First-principles data

| Compound | Symmetry | Case | Functional | Number of unpaired electrons in the +3 charge state | Number of unpaired electrons in the +2 charge state | Number of unpaired electrons in the 0 charge state | Number of unpaired electrons in the -1 charge state | Number of unpaired electrons in the -2 charge state |
|---|---|---|---|---|---|---|---|---|
| α-silicon nitride | P31c | Sr_Si defect, Wyckoff position 6c, coordinated by 4 N at an average distance of 1.74 Å | r2SCAN | 1 | 0.0 | 0.0 | 1 | 0.0 |